## alpha-Al₂O₃ (R3̄c, No. 167), V_Al, Q = +1, S = 1, ~C1
HSE06 results
remark: the state is in doubt
integrated spin density summed over all Al sites: -0.03 electrons
integrated spin density summed over all O sites: 2.03 electrons

## wurtzite AlN (P63mc), interstitial H next to interstitial N, charge -1, spin 1/2, about Cs symmetry
HSE06 results
remark: this charge is never the stable one
integrated spin density summed over all Al sites: 0.04 electrons
integrated spin density summed over all H sites: 0.06 electrons
integrated spin density summed over all N sites: 0.90 electrons